| Formula | Symmetry | Case | Method | Remark | Result |
|---|---|---|---|---|---|
| lithium gallate(001) surface | P41212 | slab thickness = 4.8 Å | LDA | doubtful: it includes the strain energy of another functional's geometry | surface energy 1.8 J/m² |
| diamond cubic Si | Fd-3m | (111) surface, 15.7 Å film, hydrogen-capped | PBE | - | surface energy relative to the bulk and H2 molecules 0.116 J/m² |
| zinc germanium nitride | R3m | - | PBE+D3 | doubtful: it includes the strain energy of another functional's geometry | energy of formation -0.2 eV per atom |
| cristobalite-like boron phosphate | - | B_i⁰ center, vs. pure elements, 30 atoms/cell | SCAN | doubtful: it includes the strain energy of another functional's geometry | defect formation energy 4.1 eV |